Calculated properties

Cu1 Li1 Pd1 Si1 [F-43m] | anisotropic Eliashberg theory in r2SCAN | superconducting temperature by anisotropic Eliashberg theory in r2SCAN: 0.8 K